Simulation summary

## Ti7MnGe4 (C2/m, No. 12)
r2SCAN meta-GGA results
remark: doubtful: the cell and its end members may not have kept one structure
ΔH_mix relative to Mn2Ge (I4/mmm) and Ti2Ge (I4/mmm): -24.32 meV/atom